Simulation summary

We ran r2SCAN+U on monoclinic Li$_{2}$Ca$_{3}$V$_{2}$F$_{12}$ (space group C2/m) and found that its magnetic moment is 0.00 μB per atom.

We ran r²SCAN on orthorhombic Na$_{5}$RhSb$_{2}$ (space group Ibam) and found that its magnetic moment is 0.00 μB per atom.

We ran r2SCAN+U on Mn2SbO6 (space group P42/mnm) and found that its magnetic moment is 0.78 μB per atom.

We ran r2SCAN+rVV10 on LiAlCl4 (space group P21/c) and found that its magnetic moment is 0.00 μB per atom.

When Fe2TiSi (space group Fm-3m) is calculated with PBE, the magnetic moment is 0.00 μB per atom.

When tetragonal MnTlAs (space group P4/mmm) is calculated with r²SCAN, the magnetic moment is 0.00 μB per atom.

When monoclinic EuIrGaSn (space group C2/m) is calculated with LDA, the magnetic moment is 1.71 μB per atom.

We ran r²SCAN on tetragonal EuRhGe (space group I4$_{1}$md) and found that its magnetic moment is 0.00 μB per atom.

When cubic K$_{3}$Pt$_{4}$Sn$_{4}$ (space group I$\bar{4}$3m) is calculated with PBE, the magnetic moment is 0.00 μB per atom.

We ran r²SCAN on orthorhombic indium sulfide bromide (space group Pmn2$_{1}$) and found that its magnetic moment is 0.00 μB per atom.

When trigonal Hg$_{4}$CdS$_{5}$ (space group P3$_{2}$21) is calculated with r²SCAN, the magnetic moment is 0.00 μB per atom.

We ran r²SCAN on monoclinic CaNiC$_{2}$ (space group Cc) and found that its magnetic moment is 0.00 μB per atom.

We ran r2SCAN+U on CdFeF6 (space group C2) and found that its magnetic moment is 0.50 μB per atom.

We ran r2SCAN+rVV10 on trigonal Lu$_{2}$O$_{2}$Te (space group P$\bar{3}$m1) and found that its magnetic moment is 0.00 μB per atom.

When hexagonal LiInSn (space group P6$_{3}$mc) is calculated with r²SCAN, the magnetic moment is 0.00 μB per atom.

When rhombohedral NaMnBr$_{3}$ (space group R3c) is calculated with r2SCAN+U+rVV10, the magnetic moment is 0.00 μB per atom.

When Cu3Au-type HfRh$_{3}$ is calculated with r²SCAN, the magnetic moment is 0.00 μB per atom.

When scheelite-type strontium chromate is calculated with PBE, the magnetic moment is 0.00 μB per atom.

We ran r²SCAN on orthorhombic Ba$_{4}$N$_{2}$Se (space group Cmcm) and found that its magnetic moment is 0.00 μB per atom.

We ran r²SCAN on tetragonal beryllium phosphide (space group P$\bar{4}$m2) and found that its magnetic moment is 0.00 μB per atom.

We ran HSE06 on tetragonal NaCuSe$_{2}$ (space group I$\bar{4}$m2) and found that its magnetic moment is 0.00 μB per atom.

We ran HSE06 on triclinic Lu$_{2}$B$_{4}$O$_{9}$ (space group P$\bar{1}$) and found that its magnetic moment is 0.00 μB per atom.

We ran r2SCAN+U on monoclinic ZnCrF$_{4}$ (space group C2/m) and found that its magnetic moment is 0.67 μB per atom.

When cubic FeNi$_{4}$Al$_{3}$ (space group Im$\bar{3}$m) is calculated with PBE, the magnetic moment is 0.00 μB per atom.